TiIr2Ga (space group I4/mmm, tetragonal)
functional: r2SCAN
density of states within about 0.2 eV of the Fermi level: 0.239 states/eV per atom
mean Fermi velocity: 7.697 10⁵ m/s

Mn3FeNi4 (space group P4/mmm, tetragonal)
functional: rVV10
volume: 12.3 Å³/atom

BeAu2GeSe4 (space group Ama2)
functional: r2SCAN-L
density of states within about 0.4 eV of the Fermi level: 0.398 states/eV per atom

MgSiO3 post-perovskite (space group Cmcm)
functional: LC-ωPBE
calculated smallest direct gap: 13.17 eV
median energy of the optical transitions: 22.05 eV
measured: MgSiO3 (enstatite, Pbca): band gap 8.8 eV (300 K, normal-incidence specular reflectance)

Ti2Co8Zn3InGa2 (space group I4/mmm, tetragonal)
functional: r2SCAN
volume: 12.1 Å³/atom

ordered InAs0.5Sb0.5 (space group R3m, rhombohedral)
functional: LDA
volume: 30.6 Å³/atom

InAl5Sb6 (space group Pm), +1% biaxial strain in the (001) plane
functional: LDA
calculated band gap: 0.79 eV

AgRhSe2 (space group R-3m, rhombohedral)
functional: MACE-MPA-0 (machine-learned potential)
formation energy: -0.23 eV/atom

CdI2, two-dimensional crystal
functional: HSE06
ionization potential: 7.24 eV

NbW7 (space group P4/mmm, tetragonal)
functional: r2SCAN+SOC
volume: 16.1 Å³/atom

Lu2MoWN6 (space group R3, rhombohedral)
functional: r2SCAN
remark: doubtful: two programs disagree under PBEsol
extinction coefficient at 589 nm: 0.981

MgSn2As2 (space group R-3m, rhombohedral)
functional: AM05
formation energy: -0.24 eV/atom